Compound; Symmetry; System; Functional; Remark; Result
PbHgCu2S2Te2; Fmm2, No. 42; -; PET-OMAD-S (machine-learned potential); -; lowest zone-center optical phonon frequency (negative if imaginary) 36.02 cm-1
bismuth scandium oxide; Pcca, No. 54; -; SevenNet-l3i5 (machine-learned potential); -; E_form -2.32 eV atom⁻¹
Zn2Ag5Cd; I4/mmm, No. 139; -; WC; doubtful; N(E) within ~0.2 eV of EF 0.294 states/eV per atom
CoLa; P6_3/mmc, No. 194; -1% biaxial strain parallel to (0001); PBEsol+DMFT; -; "largest lasting magnetic moment of any d shell in the paramagnetic regime 0.429 μ_B; highest instantaneous on-site magnetic moment of the d electrons 1.466 μ_B; quasiparticle mass renormalization 1.769"
YCaSe2; P6_3/mmc, No. 194; -; HSE06 hybrid DFT; doubtful: it includes the strain energy of another functional's geometry; E_form -2.02 eV atom⁻¹
TeSe2; P4_12_12, No. 92; -; rev-vdW-DF2; -; E_form 0.12 eV atom⁻¹
CoAu2Pd; P4/mmm; -; MACE-MPA-0 (machine-learned potential); -; B0 144 GPa
VF4; P21/c; spins ferromagnetic; HSE06+D3(BJ); -; magnetization M 0.20 μB per atom
Cu2NbTi3; P4/mmm, No. 123; -; PET-OMat-S (machine-learned potential); -; "shear modulus (VRH average) 22.92 GPa; modulus of elasticity (Hill average) 64.71 GPa; elastic stiffness c11 137.9 GPa; elastic stiffness c12 133.4 GPa; elastic stiffness c13 102.6 GPa; elastic stiffness c33 147.3 GPa"
MoRaF6; R-3m, No. 166; -2% biaxial strain parallel to (11-20); r2SCAN meta-GGA; doubtful: the cells may be in different spin or electronic states, so their differences needn't come from the stated change; strain-induced change in total energy -11.50 meV/atom
Al3Cu4PtCo2; P3m1, No. 156; -; DFT (PBEsol); -; atomic volume 13.7 A^3/atom
NiZr2GeSi; C2/m, No. 12; -1.2% biaxial strain parallel to (001); HSE06 hybrid DFT; -; atomic volume 16.0 A^3/atom
GaIn2PSb2; I-4m2, No. 119; -; DFT (PBEsol); without LO-TO splitting; highest-frequency Γ mode without LO–TO splitting 284 cm-1
SnIn3Pt4; I4/mmm, No. 139; -; PET-OMAD-S (machine-learned potential); -; E_form -0.34 eV atom⁻¹
AlNb5HfN7; I4mm, No. 107; -; MACE-MPA-0 (machine-learned potential); -; E_form -1.09 eV atom⁻¹
ZnPt4Mn; P4/mmm, No. 123; -; PET-OMat-S (machine-learned potential); not the ground state; B0 177 GPa
La2PAs; P4/mmm; -; r2SCAN meta-GGA; -; "shear modulus (VRH average) 45.84 GPa; modulus of elasticity (Hill average) 113.7 GPa; elastic stiffness c11 130.5 GPa; elastic stiffness c12 60.25 GPa; elastic stiffness c13 27.73 GPa; elastic stiffness c33 163.7 GPa"
PdZrHfS6; P1, No. 1; -1% biaxial strain parallel to (010); HLE16; doubtful; hole effective mass mh* harmonically averaged over directions 1.492 mₑ
ScTlSe2; R-3m; -; r2SCAN meta-GGA; -; "shear modulus (VRH average) 28.22 GPa; modulus of elasticity (Hill average) 70.83 GPa; elastic stiffness c11 87.36 GPa; elastic stiffness c12 25.31 GPa; elastic stiffness c13 30.18 GPa"
W2MoVTe8; P3m1; -1.5% biaxial strain in the (0001) plane; rev-vdW-DF2; -; "largest local magnetic moment (spin contribution) 0.706 μ_B; strain-induced change in total energy 5.324 meV/atom; average in-plane stress (tensile positive) -2.246 GPa"
Pd5Co; R32, No. 155; pressure: 6 GPa; DFT-LDA; -; magnetization M 0.61 μB per atom
Rb4HfSe4; I-42m; on the lattice of Rb4HfS4; HSE06 hybrid DFT; -; "⟨dNN⟩ 2.856 Å; mean first-shell distance at the Se site 2.514 Å"
Co2AlNb; Amm2, No. 38; -; DFT (PBEsol); -; "density 7.741 g/cm^3; ⟨dNN⟩ 2.461 Å; a-axis length 4.153 Å; unit-cell edge length b 5.292 Å; cell length c 9.282 Å; average distance from the Al site to its 12 nearest neighbors 2.633 Å"
indium monoantimonide; R3m, No. 160; constrained to the BiSb lattice; PBEsol+D3(BJ); -; "N(E) within ~0.2 eV of EF 0.685 states/eV per atom; average Fermi velocity 9.359 10⁵ m/s"